Simulation summary

- LaNi2In in P63/mmc, Y substituting for La, 1 in 8: r²SCAN lattice parameter a 4.435 Å, unit-cell parameter c 9.287 Å, mean dopant-site bond length (CN = 2) 2.754 Å, lattice volume change on a per-atom basis -1.571 %
- Ca6AuSb2 in P-62m, (10-10) surface, 14.2 Å film: HSE (remark: doubtful: it includes the strain energy of another functional's geometry) surface energy 0.5 J m⁻²
- CdZn2Te3 in Cmc21, (100) surface, 6.6 Å film: r²SCAN surface energy 0.3 J m⁻²
- rhombohedral Bi₂AsTe(101̄0) surface in R3̄m, #166, 6.5 Å film: HSE electron work function 4.4 eV
- trigonal ordered In₀.₅Al₀.₅P₀.₅Sb₀.₅ in P3m1, #156, Al_{Sb}×, 36-atom cell, from the pure elements: GGA-PBEsol ΔE_f 0.9 eV
- orthorhombic TiTaNi₂Si₂(010) surface in Amm2, #38, 5.9 Å film: PET-OMat-S (machine-learned potential) surface energy 2.0 J m⁻²
- tetragonal MgZrSb(100) surface in P4/nmm, #129, 10.8 Å film: WC (remark: doubtful: it includes the strain energy of another functional's geometry) surface energy 1.3 J m⁻²
- monoclinic V₂CrS₆ in C2/m, #12, 2D sheet, 2 layers: rVV10 energy of cleavage 0.5 J m⁻²
- monoclinic Pt₂Ni₃CuAl₆ in Cm, #8, Co_{Pt} (next to 8 Al, 1 Cu, 4 Ni and 1 Pt), 1 in 6: r2SCAN+rVV10 DOS within ~0.4 eV of E_F 0.337 states/eV per atom
- tetragonal CaSc₄Pd₅(110) surface in P4/mmm, #123, 9.4 Å film: DFT-LDA electron work function 3.1 eV
- tetragonal Ca₅Zn₄Ga(101) surface in P4/mmm, #123, 3.5 Å film: r2SCAN+SOC calculated energy band gap 0.0 eV
- rhombohedral ordered Si₃.₅Ge₁.₅C₂ in R3, #146, V_{Si}× (next to 1 C), 42-atom cell: HSE calculated width of the largest electronic gap close to E_F 0.592 eV, calculated E_LUMO − E_HOMO 0.592 eV